Calculated properties

Calculations on V_O defect in the interface region of SiO<sub>2</sub> on Si(001) (3.1 Å into the amorphous SiO<sub>2</sub> from interface 2, site bonded to 2 Si, E<sub>F</sub> at the VBM of Si, vs. O<sub>2</sub> molecules) with HISS (remark: one site in one model; the defect moves or rebonds away from this site; not checked against measurements) yield a formation energy of the -1 charge state of 9.03 eV and a formation energy of the -2 charge state of 11.73 eV.

With HISS, we obtain for the O-site N dopant in amorphous InGaZnO (In/Ga/Zn = 3/1/1) (at an O site with original In–O bond lengths of 2.09, 2.12 and 2.15 Å, E<sub>F</sub> at the CBM, referenced to ½N<sub>2</sub> and ½O<sub>2</sub>) (remark: a learned potential made the glass; not checked against measurements, and a related check on crystals missed; a single hole may be bound too weakly; one site in one model) an energy required to form the defect in charge state 0 of 4.64 eV.

With RPBE//rev-vdW-DF2, we obtain for OH on Cl/Rh(111) at an Cl precoverage of 6.0 atoms/nm² (supercell area of 1.01 nm²) (remark: the same calculation in rev-vdW-DF2 missed its lab check on clean surfaces) a formation energy with H<sub>2</sub>O(g) and H<sub>2</sub>(g) as reference states of 0.78 eV and a change in adsorbate binding energy from the clean surface (positive = weakened, negative = strengthened) of 0.25 eV.

Calculations on F on O's site in amorphous In-Zn oxide (In:Zn = 5:1) (at an O site originally bonded to Zn at 1.87 Å, Zn at 1.91 Å, In at 2.03 Å, Fermi level at the conduction band minimum, against ½F2 and ½O2) with DD-PBE0 (remark: a learned potential made the glass; not checked against measurements; one site in one model) yield an energy required to form the defect in charge state +1 of -1.67 eV.